First-principles data

| Compound | System | Theory | Remark | Result |
|---|---|---|---|---|
| isolated neutral Si–As atom pair | lowest electronic state found, relative to the separate atoms | scalar-relativistic PBE0 | not checked against measurements | interaction energy (0.5 Å apart) 927.6 eV; interaction energy (0.6 Å apart) 530.4 eV; interaction energy (0.7 Å apart) 303.1 eV; interaction energy (0.8 Å apart) 181.5 eV; interaction energy (0.9 Å apart) 114.3 eV; interaction energy (1 Å apart) 74.55 eV |
| elementary step cyclo[C(CH2CH3)(SiH)CHCHCHCH]* ⟶ cyclo[C(CH2CH3)(Si)CHCHCHCH]* + H* on the Ni-terminated (100) facet of δ-Ni2Si in the cell setting b < a < c | - | rev-vdW-DF2 | not checked against measurements | reaction energy (each species adsorbed separately) -0.18 eV |
| reaction Al(Me-amd)(CH3)* → Al(CH3)* + Me-amd* on Al-terminated RuAl(100) | Me-amd: N,N'-dimethylacetamidinate | optB88-vdW//rev-vdW-DF2 | the same calculation in rev-vdW-DF2 missed its lab check | activation barrier from the adsorbed reactant 0.72 eV |
| Hf(NMe2)4 adsorbed on a free monolayer of h-BN | coverage 0.74 per nm², intact | rev-vdW-DF2//r2SCAN+rVV10 | not checked against measurements | adsorption energy (negative if bound) -0.58 eV |
| amorphous Si2N2O with 1.7 NH2, 3.4 OH and 3.4 NH per nm² | surface N atom (bonded to H and 2 Si; 1.5 Å below the surface's top heavy atom) | PBEsol ΔSCF on r2SCAN+rVV10 geometries | its lab check passed, but had no case like this; one small patch, and a learned potential made the glass; the surface is metastable, as it has a lower form | core-level N 1s binding energy (from the vacuum level, calibrated to one measured line) 403.24 eV; core-level N 1s binding-energy shift (relative to the substrate's own line) 0.95 eV |
| Si(OH)3-OSiH3 + NH4⁺/F⁻ (aqueous Si–O cleavage, SiO2 cluster model) | 3 further explicit waters, etchant at 1 mol/L, its parts already together, associative path | LC-ωPBE-D3(BJ)/SMD//B3LYP-D4 | this method missed its lab check | Gibbs energy of the reactant complex relative to the separated reactants (25 °C) 10.8 kJ/mol; Gibbs energy of the first transition state relative to the separated reactants (Si-F forms, 25 °C) 43.5 kJ/mol; Gibbs energy of the intermediate relative to the separated reactants (adduct, 25 °C) 22.5 kJ/mol; Gibbs energy of the second transition state relative to the separated reactants (Si-O breaks, 25 °C) 68.1 kJ/mol; Gibbs energy of the product complex relative to the separated reactants (25 °C) 35.0 kJ/mol |
| amorphous 4:1:1 indium-gallium-zinc oxide | O atom (bonded to 2 In and 2 Zn; 2.55 Å from the defect) at an O vacancy (charge +2; the missing O was bonded to 2 In, 1 Ga and 1 Zn; nearest metals Ga at 2.3 Å, In at 2.3 Å, In at 2.5 Å, Zn at 2.7 Å and In at 3.6 Å) | r2SCAN | such values missed their lab check; a learned potential made the glass; includes a lasting rearrangement of the glass | quadrupole coupling C_Q of ¹⁷O 2.10 MHz; field-gradient asymmetry η 0.65 |
| interstitial N inside the layer in free-standing monolayer 1T-SnSe2 | - | HSE06 | - | most stable charge with Fermi level in mid gap 0.00 e; highest stable charge 1 e; lowest stable charge -1 e |